Simulation summary

## CaPd2Sb [R-3m]
r2SCAN meta-GGA results
formation energy: -0.8 eV per atom

## Eu(SCN)2 [C2/c]
r2SCAN meta-GGA results
formation energy: -0.5 eV per atom

## ScPt7Si2 [I4/mmm]
r2SCAN meta-GGA results
formation energy: -0.9 eV per atom

## Sc6CSe3S2 [C2/m]
r2SCAN meta-GGA results
formation energy: -1.8 eV per atom

## Zr3CuAu2Al3 [P-62m]
r2SCAN meta-GGA results
formation energy: -0.6 eV per atom

## Ca2NiPt4Sn3 [P-4m2]
r2SCAN meta-GGA results
formation energy: -0.7 eV per atom

## Co2ZrGa [P63/mmc]
r2SCAN meta-GGA results
formation energy: -0.3 eV per atom

## LiAg2InCl6 [R3]
r2SCAN meta-GGA results
formation energy: -1.2 eV per atom